Computed values

* H-terminated Si0.5Ge0.5(100)-(2×1) (one H per dimer atom), reaction Ru(dmbd)(CO)3 → Ru(dmbd)(CO)2* + CO (Ru(dmbd)(CO)3 = tricarbonyl(2,3-dimethylbutadiene)ruthenium), 1.22 nm² cell: r²SCAN+rVV10 (remark: this method missed its lab check on barriers; one random arrangement of the alloy) energy barrier with respect to the adsorbed state 1.63 eV, apparent activation energy relative to the separated reactants 1.06 eV
* Si(110) covered by a monolayer of hydrogen (one atom bound to each uppermost Si), reaction Ru(tmm)(CO)3 → Ru(tmm)(CO)2* + CO (Ru(tmm)(CO)3 = tricarbonyl(trimethylenemethane)ruthenium), 1.25 nm² cell: rev-vdW-DF2//r²SCAN+rVV10 (remark: r2SCAN+rVV10 missed its lab check on barriers) energy barrier with respect to the adsorbed state 1.78 eV, apparent activation energy relative to the separated reactants 1.43 eV
* clean copper (111) surface, reaction 2 PC8H18O3* → PC8H18O2* + PC8H17O3* + HO* at a full inhibitor layer of octylphosphonic acid (bound by OctPO3H2 → PC8H18O3* + ½ H2; 5.4 per nm²), 1.48 nm² cell: rev-vdW-DF2//r²SCAN+rVV10 (remark: r2SCAN+rVV10 missed its lab check on layers' densities and losses; a lower path may exist; other bonds change too) barrier height 2.60 eV
* bare TiN(100), reaction 2 SiC4H11O3* → SiC4H12O3* + C4H9 + SiHO3* at a full inhibitor layer of butyltrihydroxysilane (bound by Si(nBu)(OH)3 → SiC4H11O3* + ½ H2; 5.6 per nm²), 1.78 nm² cell: optB88-vdW//r²SCAN+rVV10 (remark: r2SCAN+rVV10 missed its lab check on layers' densities and losses; other bonds change too) barrier height 3.23 eV
* amorphous SiO2 with 4.1 F per nm², reaction F* + MoOCl4 → Cl* + MoOFCl3, 1.45 nm² cell: rev-vdW-DF2//r²SCAN+rVV10 (remark: r2SCAN+rVV10 missed its lab check on barriers; a higher saddle may lie on the way; one patch of a glass that a learned potential made; the slab has a lower form) energy barrier with respect to the adsorbed state 1.21 eV, apparent activation energy relative to the separated reactants 0.66 eV
* H-capped germanium (100)-(2×1) surface, one H on each atom of the dimers, reaction Ge-H* + RuO4 → Ge-(RuO4·H)*, 1.28 nm² cell: rev-vdW-DF2//r²SCAN+rVV10 (remark: r2SCAN+rVV10 missed its lab check on barriers; a lower path may exist; an electron probably moves on adsorption; the path was followed in a higher electronic state) energy barrier with respect to the adsorbed state 0.12 eV
* amorphous Si3N4 with 4.3 F and 4.3 NH per nm², reaction N-H* + Mo(PhEt)2 → N-Mo(PhEt)(PhEt·H)* (Mo(PhEt)2 = bis(ethylbenzene)molybdenum), 1.16 nm² cell: rev-vdW-DF2//r²SCAN+rVV10 (remark: r2SCAN+rVV10 missed its lab check on barriers; a lower path may exist; crowded by its periodic images; its edge-sharing tetrahedra may be unusually reactive; one patch of a glass that a learned potential made; the slab has a lower form) energy barrier with respect to the adsorbed state 2.00 eV
* θ-TaN(0001) slab with a complete layer of NH sitting where the next N atoms would be, reaction Mo(CO)6 → Mo(CO)5* + CO, 0.89 nm² cell: rev-vdW-DF2//r²SCAN+rVV10 (remark: r2SCAN+rVV10 missed its lab check on barriers; a structure isn't fully relaxed; its electronic state is in doubt) energy barrier with respect to the adsorbed state 1.36 eV, apparent activation energy relative to the separated reactants 1.01 eV
* amorphous MoO3 with 4.1 OH per nm² (a model of molybdenum's native oxide), reaction RuCp2 → C10H9Ru* + H* (by C-H scission, and then H2O leaves to the gas, taking the surface's OH with it; RuCp2 = bis(cyclopentadienyl)ruthenium), 1.46 nm² cell: r²SCAN+rVV10 (remark: this method missed its lab check on barriers; a lower path may exist; a spin crossing wasn't calculated; a structure isn't fully relaxed; an electron probably moves on adsorption; from a constrained structure, not a true saddle; its electronic state is in doubt; one patch of a glass that a learned potential made; the adsorbed molecule is an ion; the path was followed in a higher electronic state) energy barrier with respect to the adsorbed state 1.43 eV
* bare Mo(110), reaction [C4H9S]* + Ta(NtBu)(NMe2)3 → NMe2* + [C4H9S]Ta(NtBu)(NMe2)2 (Ta(NtBu)(NMe2)3 = (tert-butylimido)tris(dimethylamido)tantalum) at a full inhibitor layer of butanethiol (bound by BuSH → C4H9S* + ½ H2; 5.9 per nm²), less one molecule per cell,, 1.54 nm² cell: optB88-vdW//r²SCAN+rVV10 (remark: not checked against measurements; a structure isn't fully relaxed; a surface atom is drawn up, over an unknown barrier; from a constrained structure, not a true saddle; its electronic state is in doubt) energy barrier with respect to the adsorbed state 6.41 eV
* amorphous HfO2 with 6.7 OH per nm², reaction O-H* + Ge2H6 → O-GeH3* + GeH4, 1.19 nm² cell: optB88-vdW//r²SCAN+rVV10 (remark: r2SCAN+rVV10 missed its lab check on barriers; a higher saddle may lie on the way; an approximate top, which may be no true saddle; one patch of a glass that a learned potential made) energy barrier with respect to the adsorbed state 1.02 eV, apparent activation energy relative to the separated reactants 0.33 eV
* bare C54-TiSi2(001), reaction C4H12NSi* → CH3* + C3H9NSi* at a full inhibitor layer of bis(dimethylamino)dimethylsilane (bound by SiMe2(NMe2)2 → SiC4H12N* + C2H6N*; 1.3 per nm²), 1.57 nm² cell: rev-vdW-DF2//r²SCAN+rVV10 (remark: r2SCAN+rVV10 missed its lab check on layers' densities and losses; the slab has a lower form) barrier height 0.98 eV
* a-TiO2 slab with 4.1 surface OH per nm², reaction Ru(acac)2(CO)2 → Ru(acac)(CO)2* + acac* (Ru(acac)2(CO)2 = bis(acetylacetonato)dicarbonylruthenium), 1.46 nm² cell: HSE06-D3(BJ)//r²SCAN+rVV10 (remark: r2SCAN+rVV10 missed its lab check on barriers; a lower, reacted state exists; one patch of a glass that a learned potential made; the saddle may be that of another motion) energy barrier with respect to the adsorbed state 0.48 eV
* a-Ta2O5:OH (4.7 per nm²) with Mo(cht)(CO)2* from the Mo(cht)(CO)3 → Mo(cht)(CO)2* + CO step, reaction Mo(cht)(CO)2* + H2 → Mo(cht)(CO)2(H2) (which leaves the surface), 1.27 nm² cell: rev-vdW-DF2//r²SCAN+rVV10 (remark: not checked against measurements; one patch of a glass that a learned potential made; the slab has a lower form) energy barrier with respect to the adsorbed state 0.78 eV, apparent activation energy relative to the separated reactants 0.68 eV, ΔE_r for forming the adsorbed products from the non-interacting reactants 0.31 eV, energy of the separated products relative to the separated reactants 1.33 eV, reaction energy for desorption of the gaseous product 1.01 eV
* AlN(0001), with NH2 on three in four of the top Al atoms and NH3 on the rest, carrying the product of N-H* + Ru(acac)3 → N-Ru(acac)2* + Hacac, reaction Ru(acac)2* + H2 → RuH(acac)* + Hacac, 1.00 nm² cell: r²SCAN+rVV10 (remark: not checked against measurements; a lower path may exist; the polar slab has an unscreened field; the precursor's own reaction is doubtful) energy barrier with respect to the adsorbed state 0.97 eV, apparent activation energy relative to the separated reactants 0.88 eV
* clean ruthenium (0001) surface, reaction C5H7N2* + H2 → IMe + H* at a full inhibitor layer of 1,3-dimethylimidazol-2-ylidene (bound by IMe → C5H7N2* + ½ H2; 3.8 per nm²), 1.57 nm² cell: rev-vdW-DF2//r²SCAN+rVV10 (remark: r2SCAN+rVV10 missed its lab check on layers' densities and losses; a barrierless path may exist; the saddle may be that of another motion) energy barrier with respect to the adsorbed state 0.49 eV, apparent activation energy relative to the separated reactants 0.43 eV, maximum barrier from a local minimum on the reaction path 0.57 eV
* amorphous Al2O3 with 7.2 F per nm², reaction Hf(OtBu)4 → Hf(OtBu)3* + OtBu* (Hf(OtBu)4 = tetrakis(tert-butoxo)hafnium), 2.22 nm² cell: rev-vdW-DF2//r²SCAN+rVV10 (remark: r2SCAN+rVV10 missed its lab check on barriers; a higher saddle may lie on the way; an unconfirmed saddle; includes a rearrangement of the surface; one patch of a glass that a learned potential made; the slab has a lower form) energy barrier with respect to the adsorbed state 0.30 eV
* OH-terminated hexagonal La2O3(0001) at a coverage of 10.0 OH nm⁻², reaction O-H* + MoF6 → O-MoF5* + HF (with that O pulled off the surface in the product's settled form), 1.20 nm² cell: optB88-vdW//r²SCAN+rVV10 (remark: r2SCAN+rVV10 missed its lab check on barriers; a higher saddle may lie on the way; an unconfirmed saddle; includes a surface proton's move; the slab has a lower form; the surface has many forms, and lower ones may exist) energy barrier with respect to the adsorbed state 1.69 eV
* amorphous WO3 with 4.1 OH per nm² (a model of tungsten's native oxide), carrying the product of O-H* + Mo(cht)(CO)3 → O-Mo(CO)3(cht·H)*, reaction Mo(CO)3(cht·H)* + H2 → MoH(CO)3* + cht·H2, 1.46 nm² cell: optB88-vdW//r²SCAN+rVV10 (remark: not checked against measurements; a higher saddle may lie on the way; one patch of a glass that a learned potential made; the precursor's own reaction is doubtful) energy barrier with respect to the adsorbed state 1.29 eV, apparent activation energy relative to the separated reactants 1.16 eV
* hydroxylated wz-ZnO(0001) slab with a bridging OH surface density of 5.6 nm⁻², reaction [C6H6N]* + MoCl5 → Cl* + [C6H6N]MoCl4 at a full inhibitor layer of aniline (bound by aniline + OH* → C6H6N* + H2O; 4.9 per nm²), less one molecule per cell,, 1.44 nm² cell: rev-vdW-DF2//r²SCAN+rVV10 (remark: not checked against measurements; from a constrained structure, not a true saddle; the adsorbed precursor is ionized, so this holds only at about one per cell; the polar slab has an unscreened field; the reference layer relaxed to a lower form) energy barrier with respect to the adsorbed state 1.77 eV
* bare W(110), reaction C2H5S2* → C2H5S* + S* at a full inhibitor layer of 1,2-ethanedithiol (bound by ethanedithiol → C2H5S2* + ½ H2; 3.4 per nm²), 1.48 nm² cell: rev-vdW-DF2//r²SCAN+rVV10 (remark: r2SCAN+rVV10 missed its lab check on layers' densities and losses) barrier height 0.21 eV
* bare W-terminated WC(0001), reaction Ru(EtCp)2 → C14H17Ru* + H* (by C-H scission; Ru(EtCp)2 = bis(ethylcyclopentadienyl)ruthenium) at a full inhibitor layer of (dimethylamino)trimethylsilane (bound by SiMe3(NMe2) → SiC4H12N* + CH3*; 1.1 per nm²), 0.88 nm² cell: r²SCAN+rVV10 (remark: not checked against measurements; an unconfirmed saddle; crowded by its periodic images) energy barrier with respect to the adsorbed state 0.84 eV